{"compound": "rhombohedral CdCs4HgTe2", "space_group": "R-3m", "system": "+2% (0001) biaxial strain", "method": "PBE", "E_strain [meV atom⁻¹]": 2.438, "mean biaxial stress (tension positive) [GPa]": 0.438}
{"compound": "TaNb3C3", "space_group": "R3m", "system": "+1.5% biaxial strain in the (0001) plane, other dimensions held", "method": "PBEsol", "theoretical bandgap energy [eV]": 0.00}